Pd3PtB (Imma) by DFT (r2SCAN) -> σ_abs/V for a small spherical nanoparticle in water at λ = 400–700 nm 21 μm²/μm³, σ_abs/V for a small spherical nanoparticle in water at λ = 700–1350 nm 4.5 μm²/μm³
Rb (Fddd) by DFT (r2SCAN) -> σ_abs/V for a small spherical nanoparticle in water at λ = 400–700 nm 28 μm²/μm³, σ_abs/V for a small spherical nanoparticle in water at λ = 700–1350 nm 74 μm²/μm³
Cu4Na3S4 (#55) by DFT (r2SCAN) -> σ_abs/V for a small spherical nanoparticle in water at λ = 400–700 nm 6.1 μm²/μm³, σ_abs/V for a small spherical nanoparticle in water at λ = 700–1350 nm 10 μm²/μm³
In2Ni4YLa (#25) by DFT (r2SCAN) -> σ_abs/V for a small spherical nanoparticle in water at λ = 400–700 nm 17 μm²/μm³, σ_abs/V for a small spherical nanoparticle in water at λ = 700–1350 nm 5.2 μm²/μm³
AuMgCa (#189) by DFT (r2SCAN) -> σ_abs/V for a small spherical nanoparticle in water at λ = 400–700 nm 29 μm²/μm³, σ_abs/V for a small spherical nanoparticle in water at λ = 700–1350 nm 4.6 μm²/μm³
In3AuSr3Ge2 (#189) by DFT (r2SCAN) -> σ_abs/V for a small spherical nanoparticle in water at λ = 400–700 nm 15 μm²/μm³, σ_abs/V for a small spherical nanoparticle in water at λ = 700–1350 nm 3.3 μm²/μm³
Hf4Rh3Zn (I4/mmm) by DFT (r2SCAN) -> σ_abs/V for a small spherical nanoparticle in water at λ = 400–700 nm 19 μm²/μm³, σ_abs/V for a small spherical nanoparticle in water at λ = 700–1350 nm 5.4 μm²/μm³
InAuCa4 (#15) by DFT (r2SCAN) -> σ_abs/V for a small spherical nanoparticle in water at λ = 400–700 nm 50 μm²/μm³, σ_abs/V for a small spherical nanoparticle in water at λ = 700–1350 nm 6.4 μm²/μm³
SnRh2Ca8 (#12) by DFT (r2SCAN) -> σ_abs/V for a small spherical nanoparticle in water at λ = 400–700 nm 26 μm²/μm³, σ_abs/V for a small spherical nanoparticle in water at λ = 700–1350 nm 7.5 μm²/μm³
BiCu2BaSb (#129) by r2SCAN+rVV10 -> σ_abs/V for a small spherical nanoparticle in water at λ = 400–700 nm 14 μm²/μm³, σ_abs/V for a small spherical nanoparticle in water at λ = 700–1350 nm 9.3 μm²/μm³
Mg3IrPd2Ga3 (P-62m) by DFT (r2SCAN) -> σ_abs/V for a small spherical nanoparticle in water at λ = 400–700 nm 22 μm²/μm³, σ_abs/V for a small spherical nanoparticle in water at λ = 700–1350 nm 4.3 μm²/μm³
Ti6CS2 (#12) by DFT (r2SCAN) -> σ_abs/V for a small spherical nanoparticle in water at λ = 400–700 nm 15 μm²/μm³, σ_abs/V for a small spherical nanoparticle in water at λ = 700–1350 nm 4.7 μm²/μm³
InPtRhY (#216) by DFT (r2SCAN) -> σ_abs/V for a small spherical nanoparticle in water at λ = 400–700 nm 22 μm²/μm³, σ_abs/V for a small spherical nanoparticle in water at λ = 700–1350 nm 6.9 μm²/μm³
RuCoLa2Si2 (#115) by DFT (r2SCAN) -> σ_abs/V for a small spherical nanoparticle in water at λ = 400–700 nm 14 μm²/μm³, σ_abs/V for a small spherical nanoparticle in water at λ = 700–1350 nm 5.5 μm²/μm³
Zr2Si2SeS (#99) by DFT (r2SCAN) -> σ_abs/V for a small spherical nanoparticle in water at λ = 400–700 nm 11 μm²/μm³, σ_abs/V for a small spherical nanoparticle in water at λ = 700–1350 nm 6.4 μm²/μm³
InIr2Sr2 (#15) by DFT (r2SCAN) -> σ_abs/V for a small spherical nanoparticle in water at λ = 400–700 nm 15 μm²/μm³, σ_abs/V for a small spherical nanoparticle in water at λ = 700–1350 nm 6.0 μm²/μm³